{"compound": "InGa4P3As2", "space_group": "Imm2", "method": "DFT-r2SCAN", "ΔEf [eV/atom]": -0.46}
{"compound": "(11-20)-oriented TaCrAlC surface", "space_group": "P-6m2", "system": "film 6.0 angstroms in thickness", "method": "DFT-r2SCAN", "magnetization M [μB per atom]": 0.57}
{"compound": "CaCu2Zn2", "space_group": "I4/mmm", "system": "substitutional silver impurity at the zinc site (Ag_{Zn}), 1 out of 10", "method": "vdW-DF", "substitution energy [eV]": 0.29}
{"compound": "ZrPdSi", "space_group": "Pnma", "system": "substitutional titanium impurity at the zirconium site (Ti_{Zr}), 1 out of 8", "method": "PET-OMat-S+D3(BJ) (machine-learned potential)", "substitution energy [eV]": 0.64}